{"formula": "equilibrium between [Sr(H3SiO4)(H2O)6]⁺ + H2O and [Sr(H3SiO4)(OH)(H2O)6] + H⁺ in water", "case": "ligand, in any protonation state: silicate", "xc": "r²SCAN-D4/SMD//B3LYP-D4 with no outer waters and a literature proton hydration energy", "remark": "the same calculation in ωB97M-V/SMD missed its lab check; the method's mean absolute error on like measurements is 4.0 log units", "acidity constant pK_a at 25 °C": 14.4}
{"formula": "the aqueous equilibrium [Co(C2H7O7P2)(H2O)4]²⁺ ⇌ [Co(C2H6O7P2)(H2O)4]⁺ + H⁺", "case": "ligand, in any protonation state: 1-hydroxyethane-1,1-diphosphonate", "xc": "r²SCAN-D4/SMD//B3LYP-D4 with no outer waters and a literature proton hydration energy", "remark": "the same calculation in ωB97M-V/SMD missed its lab check; the method's mean absolute error on like measurements is 4.0 log units", "acidity constant pK_a at 25 °C": -9.0}